Computed values

ωB97M-V//r2SCAN+rVV10 run on atomic Cl on OH/H2O-covered AlN(0001) (OH on 75% and H2O on 25% of top Al atoms), coverage 1.00 per nm² (remark: not checked against measurements; the slab has an unscreened polarization field; the surface is metastable, as it has a lower form; a bond of the surface opens) finished: ΔE_ads (negative means binding) = -0.44 eV, adsorption energy with respect to 1/2 Cl2(g) = 0.81 eV
HSE06-D3//r2SCAN+rVV10 run on adsorbed SF6 on a bare monoclinic ZrO2 (-111) surface, coverage 0.75 per nm², intact (remark: not checked against measurements) finished: ΔE_ads (negative means binding) = -0.40 eV
ωB97M-V//r2SCAN+rVV10 run on HI adsorbed on H-terminated Si(111), with one H on each top Si atom, coverage 0.87 per nm², intact (remark: not checked against measurements) finished: ΔE_ads (negative means binding) = -0.15 eV
RPBE//rev-vdW-DF2 run on adsorbed Al(C2H5)3 on the aluminum-terminated (001) surface of θ-phase CuAl2 already carrying 6.2 C2H5 per square nanometer, 1.46 nm² cell (remark: the same calculation in rev-vdW-DF2 missed its lab check on clean surfaces; the surface itself rearranges) finished: binding energy to the surface (negative if bound) = 0.36 eV